monoclinic Y₆Zn₃SiGe₂ (No. 12) was studied in r2SCAN, where its Si–neighbour distance averaged over the 8 closest atoms equals 3.063 Å and its Ge–neighbour distance averaged over the 8 closest atoms equals 3.074 Å. Within HSE06, Zr3Mn3Ir3Si2Ge (Imm2) is found to have a Si–neighbour distance averaged over the 8 closest atoms of 2.645 Å.